Simulation summary

RPBE run on a regular Si-O bond near the interface of HfO2/SiO2 on Si(001), 1.7 Å into the amorphous SiO2 from interface 1, the upper (001) face of Si against SiO2, total charge 0, reaction: among the atoms of Si-O + H2, a step that breaks Hf-H and H-H and forms O-H and Si-H (remark: one path at one site in one model; not checked against measurements) finished: initial-state energy relative to the isolated neutral site and gas-phase H₂ = 0.00 eV, energy of the final state with respect to the neutral site plus free H₂ = 2.00 eV
RPBE run on host Ga-O bond close to the interface of an amorphous Al₂O₃ film on amorphous InGa₃Zn₂O₈, 1.3 Å into the amorphous Al2O3 from interface 1, total charge 0, reaction: among the atoms of Ga-O + H2, a step that breaks H-H and forms O-H and Al-H (remark: one path at one site in one model; not checked against measurements) finished: initial-state energy relative to the isolated neutral site and gas-phase H₂ = 1.55 eV, energy of the final state with respect to the neutral site plus free H₂ = 2.38 eV
DFT-HSE06 run on an O vacancy near the interface of amorphous SiO2 on amorphous InGaZnO4 (model 2), 0.5 Å into the amorphous InGaZnO4 from interface 2, total charge 0, reaction: among the atoms of the O vacancy + H2, a step that breaks In-Si, Zn-O and H-H and forms In-O, In-O, In-O, In-H, Zn-O, Zn-O and Si-H (remark: one path at one site in one model; not checked against measurements) finished: initial-state energy relative to the isolated neutral site and gas-phase H₂ = 0.44 eV, energy of the final state with respect to the neutral site plus free H₂ = -0.49 eV
DFT-HSE06 run on V_O defect in the interface region of a-HfO₂ on a-InGaZnO₄, 2.0 Å into the amorphous InGaZnO4 from interface 2, total charge 0, reaction: the O vacancy + H2 → 2 H on its cations (remark: one path at one site in one model; not checked against measurements) finished: initial-state energy relative to the isolated neutral site and gas-phase H₂ = 0.71 eV, E_TS − E(site⁰) − E(H₂, gas) = 1.60 eV, energy of the final state with respect to the neutral site plus free H₂ = 0.46 eV
DFT-HSE06 run on an O vacancy near the interface of amorphous Al2O3 on amorphous In3GaZn2O8, 5.1 Å into the amorphous Al2O3 from interface 2, total charge 0, reaction: the O vacancy + H2 → 2 H on its cations (remark: one path at one site in one model; not checked against measurements) finished: initial-state energy relative to the isolated neutral site and gas-phase H₂ = 0.82 eV, E_TS − E(site⁰) − E(H₂, gas) = 1.75 eV, energy of the final state with respect to the neutral site plus free H₂ = 0.14 eV
DFT-r2SCAN run on O vacancy close to the GaN(0001)/Al₂O₃ interface, 4.8 Å into the amorphous Al2O3 from interface 1, the Ga face, (0001), of GaN against Al2O3, total charge 0, reaction: the O vacancy + H2 → 2 H on its cations (remark: one path at one site in one model; not checked against measurements) finished: initial-state energy relative to the isolated neutral site and gas-phase H₂ = 1.08 eV, E_TS − E(site⁰) − E(H₂, gas) = 2.06 eV, energy of the final state with respect to the neutral site plus free H₂ = -0.08 eV
DFT-HSE06 run on an O vacancy near the interface of amorphous HfO2 on amorphous In2O3, 6.5 Å into the amorphous In2O3 from interface 2, total charge 0, reaction: the O vacancy + H2 → 2 H on its cations (remark: one path at one site in one model; not checked against measurements) finished: initial-state energy relative to the isolated neutral site and gas-phase H₂ = 1.07 eV, E_TS − E(site⁰) − E(H₂, gas) = 1.58 eV, energy of the final state with respect to the neutral site plus free H₂ = 0.70 eV
r²SCAN+rVV10 run on an O vacancy near the interface of amorphous HfO2 on amorphous InGa3Zn2O8, 0.7 Å into the amorphous InGa3Zn2O8 from interface 1, total charge 0, reaction: the O vacancy + H2 → 2 H on its cations (remark: one path at one site in one model; an end point may not be fully relaxed; not checked against measurements) finished: initial-state energy relative to the isolated neutral site and gas-phase H₂ = 0.17 eV
DFT-r2SCAN run on regular Si-O bond near the interface of SiO2 on Si(001), 0.7 Å into the amorphous SiO2 from interface 1, total charge 0, reaction: among the atoms of Si-O + H2, a step that breaks H-H and forms Si-H and O-H (remark: one path at one site in one model; not checked against measurements) finished: initial-state energy relative to the isolated neutral site and gas-phase H₂ = 0.27 eV, energy of the final state with respect to the neutral site plus free H₂ = 1.98 eV